Calculated properties

According to DFT (PBEsol), a (001) slab of cubic manganese (space group Fm-3m, cubic) (3.5 Å film) (remark: doubtful) has a DOS within ~0.2 eV of E_F of 1.662 states/eV per atom.